DFT results

When a neutral vacancy on the Cl sublattice in Cs₂UO₂Cl₄ in C2/m (36-atom cell, from the pure elements) is calculated with GGA-PBEsol, the energy of formation is 2.66 eV.
When the (10-10) surface of Fe5Sn in P-3m1 (14.2 Å film) is calculated with GGA-PBEsol, the work function is 4.21 eV.